Computed values

lanthanum chromium nitride (LaCr$_{4}$N$_{4}$) [I4/m, no. 87] was studied in r²SCAN with spin–orbit coupling, where its orbital moments (spins along c, Cr) equals -0.018 μB. MgSe [R3m] was studied in r²SCAN+rVV10, where its rms displacement at 298 K (Mg, c) equals 0.129 Å, its rms displacement at 298 K (Mg, perpendicular to c) equals 0.124 Å, its rms displacement at 298 K (Se, c) equals 0.118 Å and its rms displacement at 298 K (Se, perpendicular to c) equals 0.116 Å. Within r2SCAN, HfPt2Zn3 [P6/mmm] is found to have a field gradient Vzz (Pt) of 10.6 ×10²¹ V/m² and a field gradient's asymmetry (Pt) of 0.00. Within HSE06 with spin–orbit coupling, p-type carriers in lanthanum telluride (LaTe$_{3}$) [Cmcm, no. 63] is found to have a Seebeck coefficient at 900 K (doping 1e+18 per cm³) of -1 μV/K, a Seebeck coefficient at 900 K (doping 1e+19 per cm³) of -1 μV/K, a Seebeck coefficient at 900 K (doping 1e+20 per cm³) of -1 μV/K and a Seebeck coefficient at 900 K (doping 1e+21 per cm³) of -1 μV/K. Within r²SCAN with spin–orbit coupling, Ti2FeIrSb2 [R3m] is found to have an orbital moments (spins along c, Fe) of 0.067 μB and an orbital moments (spins along a, Fe) of 0.051 μB. W$_{2}$OF$_{8}$ [P1, no. 1] was studied in r²SCAN+U+rVV10, where its sizes of spin moments (with spin-orbit coupling, W) equals 0.33 μB. Within HSE06 with spin–orbit coupling, holes in α-quartz-type GaAsO4 [P3121] (remark: The holes are so heavy that they may hop rather than move in bands, which the calculation assumes) is found to have a highest power factor over relaxation time (900 K) of 12 ×10¹⁰ W/(m K² s). the Ti-Nb-Ir compound Ti$_{3}$NbIr [P-1, no. 2] was studied in r2SCAN, where its field gradient Vzz (Ir) equals -12.5 ×10²¹ V/m² and its field gradient's asymmetry (Ir) equals 0.35. Within HSE06 with spin–orbit coupling, p-type carriers in calcium tin oxide (Ca$_{2}$Sn$_{3}$O$_{8}$) [C2/m, no. 12] (remark: The holes are so heavy that they may hop rather than move in bands, which the calculation assumes) is found to have a Seebeck coefficient at 600 K (doping 1e+18 per cm³) of 838 μV/K, a Seebeck coefficient at 600 K (doping 1e+19 per cm³) of 640 μV/K, a Seebeck coefficient at 600 K (doping 1e+20 per cm³) of 441 μV/K and a Seebeck coefficient at 600 K (doping 1e+21 per cm³) of 242 μV/K. An Al$_{Ti}$ center in barium hafnium titanium oxide (Ba$_{2}$HfTiO$_{6}$) [P4mm, no. 99] (in the growth that favours it most) was studied in r²SCAN with HSE06 band edges, where its formation energy with Fermi level in mid gap equals 0.42 eV. A Sn$_{W}$ center in tungsten oxide (WO$_{3}$) [P2$_{1}$/c, no. 14] (in the growth that favours it most) was studied in r²SCAN with HSE06 band edges, where its formation energy with Fermi level at valence band top (charge +2) equals 1.81 eV, its formation energy with Fermi level at valence band top (charge +1) equals 2.85 eV, its formation energy with Fermi level at valence band top (charge -1) equals 5.09 eV and its formation energy with Fermi level at valence band top (charge -2) equals 6.25 eV. Within r²SCAN with spin–orbit coupling, LiTlTcF6 [P-31c] is found to have an orbital moments (spins along c, Tc) of -0.054 μB, an orbital moments (spins along c, F) of 0.003 μB, an orbital moments (spins along [1 −1 0], Tc) of -0.053 μB and an orbital moments (spins along [1 −1 0], F) of 0.003 μB. BaF4 [P21/m] was studied in r2SCAN, where its vibrational free energy (298 K) equals -8 meV/atom. the La-Ir-Au-Sn compound LaIrAuSn$_{2}$ [P2$_{1}$/m, no. 11] was studied in r2SCAN, where its field gradient Vzz (Au) equals -6.59 ×10²¹ V/m² and its field gradient's asymmetry (Au) equals 0.23. Within r2SCAN, the 197Au Mössbauer spectrum of strontium gold scandium selenide (SrAuScSe$_{3}$) [P2$_{1}$/m, no. 11] is found to have a quadrupole splitting (Au) of 1.83 mm/s, a field gradient Vzz (Au) of 17.3 ×10²¹ V/m² and a field gradient's asymmetry (Au) of 0.08. Within r2SCAN, gallium aluminum nitride (GaAl$_{7}$N$_{8}$) [Cm, no. 8] (remark: signs depend on the cell's orientation) is found to have a Pockels coefficient (r53) of 0.41 pm/V and a Pockels coefficient (r62) of 0.41 pm/V. BaAg2SnS4 [I222] (on the r2SCAN structure) was studied in G0W0@HSE06, where its theoretical least direct gap equals 2.67 eV. Within r²SCAN with spin–orbit coupling, scandium cobalt germanide (Sc$_{2}$Co$_{2}$Ge) [C2/c, no. 15] is found to have a magnetic anisotropy constant of 0.13 MJ/m³ and a magnetic anisotropy energy of 0.031 meV per magnetic atom. Within r2SCAN, titanium iridium nitride (Ti$_{6}$IrN$_{4}$) [Cmcm, no. 63] is found to have a field gradient Vzz (Ir) of 21.4 ×10²¹ V/m², a field gradient's asymmetry (Ir) of 0.89, a quadrupole coupling size (Ir) of 422 MHz and a highest NQR line (Ir) of 237 MHz. Within r²SCAN with spin–orbit coupling, silver copper aluminum oxide (AgCuAl$_{2}$O$_{4}$) [P-6m2, no. 187] (remark: The undoped crystal's own electrons and holes change the coefficient by 10 μV/K or more up to 10¹⁸ per cm³ at 900 K, and the second set's often at heavier doping and lower temperature too. Those values hang on the gap, and on giving electrons and holes the same relaxation time. r2SCAN usually makes a gap too narrow. HSE06 gives these bands a gap of 2.34 eV) is found to have a undoped Seebeck coefficient (600 K) of -487 μV/K. Within r²SCAN with spin–orbit coupling, Cs2GeSe4 [C2/m] is found to have a undoped conductivity over relaxation time (best conducting, 900 K) of 9.6e-05 ×10¹⁸ per Ω m s, a undoped conductivity over relaxation time (second, 900 K) of 1.2e-05 ×10¹⁸ per Ω m s and a undoped conductivity over relaxation time (third, 900 K) of 6.3e-06 ×10¹⁸ per Ω m s. thallium gold chloride (Tl$_{5}$AuCl$_{4}$) [I4/m, no. 87] was studied in r²SCAN+rVV10 shifted to the HSE06 gap, where its refractive index at long wavelengths equals 3.05 and its refractive index at 589 nm equals 2.49. PtBi2 [Pbca] was studied in r²SCAN+rVV10, where its field gradient Vzz (Pt) equals -2.34 ×10²¹ V/m² and its field gradient's asymmetry (Pt) equals 0.95. Within r²SCAN+rVV10, RbAuI$_{2}$Br$_{6}$ [P-1, no. 2] is found to have a quadrupole coupling size (Au) of 84.8 MHz and a highest NQR line (Au) of 43.8 MHz.